Computed values

Formula, Space group, Case, Method, Remark, Result
NaSrTa2O6, Cmmm, -, MACE-MPA-0 (machine-learned potential), -, lowest ω_opt(Γ) (< 0 if imaginary) 68.42 cm^-1
Ga2Al2N3P, Cm, +3.6% [010] uniaxial strain, MACE-MPA-0 (machine-learned potential), -, mean atomic volume 13.7 Å³ per atom
Cs2PbSnBr6, P4/mmm, +1.2% [100] uniaxial strain, PBE, -, c-axis lattice parameter 11.89 Å; volumetric mass density 4.171 g cm⁻³; average nearest-neighbor distance ⟨d_NN⟩ 3.210 Å; minimum distance from Sn to its nearest neighbors 2.933 Å; longest center-to-vertex distance in the Sn coordination polyhedron 3.015 Å; mean transverse strain ε_trans -0.164 %
SnGe, P63mc, -, GFN1-xTB (tight binding), -, mean atomic volume 28.3 Å³ per atom
Ge5Si, I-4m2, -, PBE, -, mean atomic volume 23.3 Å³ per atom
WTeSe, -, 2D form, r2SCAN, -, calculated energy gap 0.20 eV
CoPtNi6Si8, Pm, -, PBEsol, -, mean atomic volume 12.2 Å³ per atom
MnCuV2O7, C2, -, HSE06, -, maximum site-projected spin moment 3.304 Bohr magnetons
Nb2CrSe4, C2/m, -, GFN1-xTB (tight binding), -, D(E) averaged from about 0.2 eV below to about 0.2 eV above E_F 1.731 states/eV per atom
ZrSi5N8, I-4, -, GFN1-xTB (tight binding), -, mean atomic volume 11.0 Å³ per atom
HfNb4C5, R-3m, under biaxial strain of -1.2% in the (0001) plane, r2SCAN+rVV10, -, strain energy E_s 6.660 meV atom⁻¹; half-trace of the in-plane stress tensor (compression negative) -7.709 GPa
MnPd2Sb, Pm-3m, -, TPSS, doubtful: it includes the strain energy of another functional's geometry, ΔH_f -0.29 eV atom⁻¹